Calculated properties

Q: What does HISS give for HfZrGe2 (Pmc21)?
A: The average DOS within approximately ±0.2 eV of the Fermi level is 0.148 states/eV per atom.

Task: estimate the DFT-HSE06 result for the (110) surface plane of Au5Ag4Zn4 (I4/m) (21.3 Å thin film).
Answer: average DOS within approximately ±0.2 eV of the Fermi level 0.238 states/eV per atom

Task: estimate the mBEEF result for HfAuN (I4/mmm).
Answer: average DOS within approximately ±0.2 eV of the Fermi level 0.199 states/eV per atom

Q: What does WC give for a (010) film of WIrRh (about 9 Å thick (on the ordered crystal's own axes), with Ru for the outermost Ir)?
A: The average DOS within approximately ±0.2 eV of the Fermi level is 1.172 states/eV per atom.

Q: What does DFT-PBEsol give for ThCuAsO (P4/nmm)?
A: The average DOS within approximately ±0.2 eV of the Fermi level is 0.054 states/eV per atom, the G_VRH is 72.92 GPa, the isotropic Young's modulus in the Voigt–Reuss–Hill (VRH) scheme is 186.3 GPa, the elastic stiffness coefficient c11 is 268.5 GPa, the elastic stiffness coefficient c12 is 82.41 GPa and the elastic stiffness coefficient c13 is 102.9 GPa.

Task: estimate the WC result for NbNi (P4/mmm).
Answer: average DOS within approximately ±0.2 eV of the Fermi level 0.916 states/eV per atom and average v_F 4.432 10⁵ m/s

Q: What does DFT-r2SCAN give for the (010) surface plane of Ru3Co2Ni2 (Cm) (5.1 Å thin film)?
A: The average DOS within approximately ±0.2 eV of the Fermi level is 1.206 states/eV per atom, the spin polarization near the Fermi level is -12.10 % and the largest on-site spin moment is 1.962 Bohr magnetons.

Task: estimate the DFT-PBEsol result for the (110) surface plane of CoNiCuAl (F-43m) (7.9 Å thin film).
Answer: average DOS within approximately ±0.2 eV of the Fermi level 0.998 states/eV per atom, spin polarization near the Fermi level -41.91 % and largest on-site spin moment 1.084 Bohr magnetons

Task: estimate the DFT-r2SCAN result for the (100) surface plane of Ti2RuB2 (P4/mbm) (8.7 Å thin film).
Answer: average DOS within approximately ±0.2 eV of the Fermi level 0.696 states/eV per atom

Q: What does SG4 give for the (010) surface of HfSb2 (Pnnm) (11.2 Å film)?
A: The average DOS within approximately ±0.2 eV of the Fermi level is 0.683 states/eV per atom.

Task: estimate the r2SCAN+rVV10 result for Co8Al (I4/mmm).
Answer: average DOS within approximately ±0.2 eV of the Fermi level 0.605 states/eV per atom, spin polarization near the Fermi level -52.88 % and largest on-site spin moment 1.836 Bohr magnetons

Q: What does WC give for the (101) surface plane of D1a MoNi4 (11.9 Å thin film)?
A: The average DOS within approximately ±0.2 eV of the Fermi level is 1.033 states/eV per atom.

Task: estimate the DFT (LDA) result for Ir8Ni (I4/mmm).
Answer: average DOS within approximately ±0.2 eV of the Fermi level 1.113 states/eV per atom

Q: What does DFT-HSE06 give for the (100) surface plane of Zr3TaN2 (Cmcm) (11.4 Å thin film)?
A: The average DOS within approximately ±0.2 eV of the Fermi level is 0.476 states/eV per atom.

Q: What does EV93 give for a (110)-oriented film of Sr2Cu (approximately 8 Å thick, with Pd on the outermost Cu sites)?
A: The average DOS within approximately ±0.2 eV of the Fermi level is 0.615 states/eV per atom.

Q: What does DFT-r2SCAN give for the (101) surface plane of SrMnSb2 (P4/nmm) (12.2 Å thin film) (remark: not the ground state)?
A: The average DOS within approximately ±0.2 eV of the Fermi level is 0.483 states/eV per atom, the spin polarization near the Fermi level is 17.26 % and the largest on-site spin moment is 3.667 Bohr magnetons.

Q: What does DFT-r2SCAN give for a (0001) film of Cr2Mn (about 12 Å thick ({111} on the underlying cubic axes))?
A: The average DOS within approximately ±0.2 eV of the Fermi level is 1.150 states/eV per atom.

Q: What does rev-vdW-DF2 give for the (100) surface plane of SrZn2Ge2 (P4/nmm) (4.3 Å thin film) (remark: doubtful)?
A: The average DOS within approximately ±0.2 eV of the Fermi level is 0.556 states/eV per atom.

Q: What does BEEF-vdW give for the (100) surface plane of ZrPd2Cu (I4/mmm) (7.9 Å thin film)?
A: The average DOS within approximately ±0.2 eV of the Fermi level is 0.926 states/eV per atom.

Task: estimate the DFT-PBEsol result for the (100) surface plane of Pd2Ge3 (Pnma) (8.4 Å thin film) (remark: doubtful).
Answer: average DOS within approximately ±0.2 eV of the Fermi level 0.597 states/eV per atom

Task: estimate the r2SCAN+SOC result for the (110) surface of MgHfZn2 (Fm-3m) (9.1 Å film) (remark: doubtful).
Answer: average DOS within approximately ±0.2 eV of the Fermi level 0.556 states/eV per atom

Task: estimate the DFT-HSE06 result for the (100) surface plane of TlFeS2 (C2/m) (15.1 Å thin film) (remark: not the ground state; doubtful).
Answer: average DOS within approximately ±0.2 eV of the Fermi level 0.273 states/eV per atom

Q: What does DFT-PBEsol give for the (11-20) surface plane of PdNiAuIn2 (P3m1) (8.7 Å thin film) (remark: doubtful)?
A: The average DOS within approximately ±0.2 eV of the Fermi level is 0.533 states/eV per atom.

Task: estimate the DFT (LDA) result for the (001) surface plane of PuB12 (Fm-3m) (11.1 Å thin film).
Answer: average DOS within approximately ±0.2 eV of the Fermi level 0.355 states/eV per atom, spin polarization near the Fermi level 31.82 % and largest on-site spin moment 4.547 Bohr magnetons

Q: What does DFT (LDA) give for Y4CuZn2Ga (R-3m)?
A: The average DOS within approximately ±0.2 eV of the Fermi level is 1.005 states/eV per atom.

Task: estimate the DFT-r2SCAN result for the (110) surface plane of Ta5Ru (C2/m) (9.2 Å thin film).
Answer: average DOS within approximately ±0.2 eV of the Fermi level 0.782 states/eV per atom

Q: What does DFT-PBEsol give for PtNi4Cu4 (I4/mmm)?
A: The average DOS within approximately ±0.2 eV of the Fermi level is 1.106 states/eV per atom, the G_VRH is 77.89 GPa, the isotropic Young's modulus in the Voigt–Reuss–Hill (VRH) scheme is 207.9 GPa, the elastic stiffness coefficient c11 is 335.8 GPa, the elastic stiffness coefficient c12 is 110.5 GPa and the elastic stiffness coefficient c13 is 181.3 GPa.

Q: What does DFT (LDA) give for the (110) surface plane of IrNi4Zn5 (P4/mmm) (4.1 Å thin film) (remark: doubtful)?
A: The average DOS within approximately ±0.2 eV of the Fermi level is 0.599 states/eV per atom.

Task: estimate the MS-PBEl result for the (010) surface plane of Sc3As2S (Immm) (10.7 Å thin film) (remark: doubtful).
Answer: average DOS within approximately ±0.2 eV of the Fermi level 0.245 states/eV per atom

Q: What does v2-sregTM give for the (11-20) surface plane of TaSnSe2 (P6_3/mmc) (6.8 Å thin film)?
A: The average DOS within approximately ±0.2 eV of the Fermi level is 0.281 states/eV per atom.

Q: What does DFT-r2SCAN give for the (010) surface plane of Sc5TiAs6 (C2/m) (17.0 Å thin film)?
A: The average DOS within approximately ±0.2 eV of the Fermi level is 0.255 states/eV per atom.

Q: What does DFT (LDA) give for the (100) surface of YScSb (P4/nmm) (10.7 Å film)?
A: The average DOS within approximately ±0.2 eV of the Fermi level is 1.221 states/eV per atom.